Simulation summary

## surface reaction H2O_ad → OH_ad + H_ad on Si-terminated MoSi2(112) (tetragonal phase) in the presence of 14.5 coadsorbed O per nm², in-plane cell area 1.24 nm²
harmonic transition-state theory on RPBE//rev-vdW-DF2 results
remark: the surface itself rearranges; the layer rearranges into a lower form than its reference; the layer has a lower arrangement that the search missed; the barrier may be too high, as the path starts above the reactants' lowest state; the layer rearranges into a higher form than its reference, and a lower one may exist; may include a further rebuilding of the surface
common logarithm of the rate constant of the back reaction in s⁻¹ per site, at 300 °C and unit coverages: -2.0

## bimolecular surface reaction of Al(CH3)3Cl and Rh(PF3)2 adsorbates to Rh(CH3)(PF3)2 and Al(CH3)2Cl adsorbates on the (211) face of rhodium
harmonic transition-state theory on rev-vdW-DF2 results
remark: this method missed its lab check on barriers; only an estimate, as no saddle converged
common logarithm of the rate constant of the back reaction in s⁻¹ per site, at 300 °C and unit coverages: -4.3

## surface reaction Al(CH3)I_ads → AlI_ads + CH3_ads over Mo(110)
harmonic transition-state theory on optB88-vdW//rev-vdW-DF2 results
remark: the same calculation in rev-vdW-DF2 missed its lab check on barriers; no saddle, as the path falls straight to the products
common logarithm of the rate constant of the back reaction in s⁻¹ per site, at 300 °C and unit coverages: 3.9

## CH3CH2CH3* → CH3CHCH3* + H* step on the Al-terminated γ-TiAl(110) slab
harmonic transition-state theory on RPBE//rev-vdW-DF2 results
common logarithm of the rate constant of the back reaction in s⁻¹ per site, at 300 °C and unit coverages: 1.7
log10 of the reactive uptake coefficient per gas-surface collision at T = 300 °C: -19.1

## reaction EtCpH* → (EtCp)* + H* on Al/Ni-terminated NiAl(110), EtCpH: 1-ethylcyclopentadiene
harmonic transition-state theory on RPBE//rev-vdW-DF2 results
common logarithm of the rate constant of the back reaction in s⁻¹ per site, at 300 °C and unit coverages: 9.7
log10 of the reactive uptake coefficient per gas-surface collision at T = 300 °C: -12.5

## reaction chd* → cyclo[CH2CHCHCHCHCH]* + H* on Ru(0001) precovered with 9.8 O per nm², 1.02 nm² cell, chd: 1,3-cyclohexadiene
harmonic transition-state theory on r2SCAN+rVV10//rev-vdW-DF2 results
remark: the same calculation in rev-vdW-DF2 missed its lab check on clean surfaces' barriers; an adsorbed state may be short-lived
common logarithm of the rate constant of the back reaction in s⁻¹ per site, at 300 °C and unit coverages: 7.6

## *CH2CH → *CH2 + *CH on the Si-terminated (10-12) facet of TaSi2
harmonic transition-state theory on RPBE//rev-vdW-DF2 results
remark: the surface itself rearranges
common logarithm of the rate constant of the back reaction in s⁻¹ per site, at 300 °C and unit coverages: 4.6

## reaction Mo(NH)* → Mo* + NH* on Mo/N-terminated β-Mo2N(001)
harmonic transition-state theory on RPBE//rev-vdW-DF2 results
remark: the saddle has no imaginary mode on a rigid slab; the barrier may be too low, as DFT didn't follow the whole path
common logarithm of the rate constant of the back reaction in s⁻¹ per site, at 300 °C and unit coverages: 4.9

## Cl abstraction from adsorbed SiCl3OC(CH3)(CHC(CH3)(O)), giving SiCl2OC(CH3)(CHC(CH3)(O))* + Cl*, on Si-terminated NiSi2(111)
harmonic transition-state theory on optB88-vdW//rev-vdW-DF2 results
remark: the same calculation in rev-vdW-DF2 missed its lab check on barriers
common logarithm of the rate constant of the back reaction in s⁻¹ per site, at 300 °C and unit coverages: -4.4
log10 of the reactive uptake coefficient per gas-surface collision at T = 300 °C: -0.1

## reaction TiBr4* + SiH3* → TiBr3* + SiH3Br* on Si-terminated C49-TiSi2(021) (axes a < c < b)
harmonic transition-state theory on rev-vdW-DF2 results
remark: this method missed its lab check on barriers; the surface itself rearranges; the barrier may be too low, as DFT didn't follow the whole path; DFT didn't follow the whole path
common logarithm of the rate constant of the back reaction in s⁻¹ per site, at 300 °C and unit coverages: 6.5

## reaction Cu(P(CH3)3)(acac)* → Cu(P(CH3)3)* + acac* on Al-terminated θ-CuAl2(001), acac: acetylacetonate
harmonic transition-state theory on r2SCAN+rVV10//rev-vdW-DF2 results
remark: the same calculation in rev-vdW-DF2 missed its lab check on barriers; the surface itself rearranges; the barrier may be too low, as DFT didn't follow the whole path
common logarithm of the rate constant of the back reaction in s⁻¹ per site, at 300 °C and unit coverages: 4.4

## bimolecular surface reaction of IrF6 and BH2 adsorbates to IrF5 and BH2F adsorbates on the (211) face of iridium
harmonic transition-state theory on optB88-vdW//rev-vdW-DF2 results
remark: the same calculation in rev-vdW-DF2 missed its lab check on barriers; a bond is so stretched that an adsorbate may be little more than its pieces; DFT didn't follow the whole path; further bonds break past the saddle
common logarithm of the rate constant of the back reaction in s⁻¹ per site, at 300 °C and unit coverages: -3.9